Computed values

Within LDA, a bilayer of MoSSe (Se-Mo-S from the bottom) on WSe2 in AbA AcA stacking (sites lettered from the bottom, anions in capitals, strained to a common lattice) (remark: not checked against measurements) is found to have an energy relative to AbA BaB stacking of 73.40 meV per unit cell, an interlayer spacing between the facing atomic planes of 3.765 Å and an electrostatic potential step (vacuum above minus below) of -727.0 mV.